First-principles data

1. the insertion of SiH(OH) into H3Si-SH: r²SCAN (PySCF) binding energy of the complex 38.01 kJ/mol, insertion barrier -16.43 kJ/mol, reaction energy -206.44 kJ/mol